DFT results

Crystal & Symmetry & Case & Theory & Remark & Result \\
\hline
Sr$_3$InAlSi$_2$ & Imm2 & (010) facet, 9.5 Å thick film & r²SCAN+SOC & - & N(E) within ~0.2 eV of E$_F$ 0.477 states/eV per atom \\
ZrNiAuAl & P$\bar{3}$m1 & (10$\bar{1}$0) facet, 11.0 Å thick film & hybrid DFT (HSE06) & - & N(E) within ~0.2 eV of E$_F$ 0.441 states/eV per atom \\
Co$_2$ZnGe & P4/mmm & (110) facet, 6.0 Å thick film & DFT (r2SCAN) & - & N(E) within ~0.2 eV of E$_F$ 0.860 states/eV per atom \\
SrNi$_2$In$_2$ & C2/m & (110) facet, 11.4 Å thick film & r²SCAN+rVV10 & - & N(E) within ~0.2 eV of E$_F$ 0.674 states/eV per atom \\
Ag$_2$Cu$_3$In & Cm & (010) facet, 7.6 Å thick film & hybrid DFT (HSE06) & doubtful & N(E) within ~0.2 eV of E$_F$ 0.327 states/eV per atom \\
Ba2CuN2 & I4/mmm & (100) surface, 6.0 Å film & hybrid DFT (HSE06) & - & N(E) within ~0.2 eV of E$_F$ 0.456 states/eV per atom \\
MoReS$_4$ & C2/m & free-standing 2D crystal, 2 monolayers & rev-vdW-DF2 & - & N(E) within ~0.2 eV of E$_F$ 0.420 states/eV per atom \\
HfNb$_2$Sn & P2$_1$/m & (100) facet, 12.7 Å thick film & hybrid DFT (HSE06) & - & N(E) within ~0.2 eV of E$_F$ 0.670 states/eV per atom \\
BaNiSb & P2$_1$3 & (001) facet, 13.6 Å thick film & hybrid DFT (HSE06) & - & N(E) within ~0.2 eV of E$_F$ 0.422 states/eV per atom \\
RhCoPt2 & R-3m & (11-20) surface, 4.0 Å film & DFT (r2SCAN) & - & N(E) within ~0.2 eV of E$_F$ 0.987 states/eV per atom; near-E$_F$ spin polarization -61.06 %; largest local magnetic moment (spin contribution) 2.267 μB \\
Y3Cu4Zn2 & C2/m & (110) surface, 3.9 Å film & hybrid DFT (HSE06) & - & N(E) within ~0.2 eV of E$_F$ 0.602 states/eV per atom \\
SrPd$_2$Si$_2$ & - & slab cut parallel to the (100) plane, approximately 8 Å thick, with Cu on the outermost Pd sites & HISS+SOC & - & N(E) within ~0.2 eV of E$_F$ 0.433 states/eV per atom \\
dimolybdenum carbide & Pnnm & (001) facet, 10.5 Å thick film & DFT (r2SCAN) & - & N(E) within ~0.2 eV of E$_F$ 0.710 states/eV per atom \\
In$_5$P$_3$As$_2$ & R$\bar{3}$m & - & r²SCAN+D4 & - & N(E) within ~0.2 eV of E$_F$ 0.451 states/eV per atom \\
Co$_2$Pt$_3$Cu & P4/mmm & (110) facet, 7.6 Å thick film & hybrid DFT (HSE06) & - & N(E) within ~0.2 eV of E$_F$ 0.339 states/eV per atom; near-E$_F$ spin polarization -7.64 %; largest local magnetic moment (spin contribution) 2.535 μB \\
Nb2CSe2 & R-3m & sheet, 3 layers & rVV10 & - & N(E) within ~0.2 eV of E$_F$ 0.244 states/eV per atom \\
NaPdTl2F6 & I4/mmm & (100) surface, 11.9 Å film & r²SCAN+SOC & - & N(E) within ~0.2 eV of E$_F$ 0.508 states/eV per atom \\
FeCoPBr & Pmm2 & free-standing 2D crystal, 2 monolayers & rev-vdW-DF2 & - & N(E) within ~0.2 eV of E$_F$ 0.695 states/eV per atom \\
AlB2-type MgB2 & P6/mmm & (10-11) surface, 12.7 Å film & DFT (LDA) & - & N(E) within ~0.2 eV of E$_F$ 0.246 states/eV per atom \\
IrPd$_5$ & P$\bar{6}$m2 & - & vdW-DF3-opt2 & - & N(E) within ~0.2 eV of E$_F$ 2.039 states/eV per atom \\
TiMoC$_2$ & R$\bar{3}$m & (10$\bar{1}$0) facet, 4.4 Å thick film & DFT (PBEsol) & - & N(E) within ~0.2 eV of E$_F$ 0.555 states/eV per atom \\
Ta$_5$Ga$_3$ & I4/mcm & (101) facet, 11.3 Å thick film & hybrid DFT (HSE06) & - & N(E) within ~0.2 eV of E$_F$ 0.559 states/eV per atom \\
Pd$_7$In$_3$ & C2/m & (010) facet, 8.2 Å thick film & DFT (PBEsol) & - & N(E) within ~0.2 eV of E$_F$ 0.430 states/eV per atom \\
Cu$_5$In & P$\bar{6}$2m & (10$\bar{1}$0) facet, 7.9 Å thick film & DFT (LDA) & - & N(E) within ~0.2 eV of E$_F$ 0.360 states/eV per atom \\